First-principles data

Formula; Method; Shortest interfacial contact distance [Å]; Interfacial dipole energy [eV]
P213 PtAl(100) on Pmc21 AlGaN2(010) [wurtzite (10-10)]; r2SCAN+rVV10; 1.90; -0.0365